Simulation summary

r2SCAN+U gives F₈In₂NpSr (space group Pmmm) an electrons per atom (filled shells, In 5s) of 1.8, a band centre from the valence band top (filled shells, In 5s) of -1.72 eV, an electrons per atom (filled shells, In 5p) of 0.5, a band centre from the valence band top (filled shells, In 5p) of -4.29 eV, an electrons per atom (filled shells, Np 6d) of 1.1 and a band centre from the valence band top (filled shells, Np 6d) of -5.93 eV. r2SCAN+rVV10 predicts that AlCd₂LiTe₄ (space group I4̄) has an electrons per atom (filled shells, Cd 4d) of 10, a band centre from the valence band top (filled shells, Cd 4d) of -8.11 eV, an electrons per atom (filled shells, Al 3p) of 1.8, an electrons per atom (filled shells, Te 5s) of 1.8, a band centre from the valence band top (filled shells, Te 5s) of -10.56 eV and an electrons per atom (filled shells, Te 5p) of 4.9.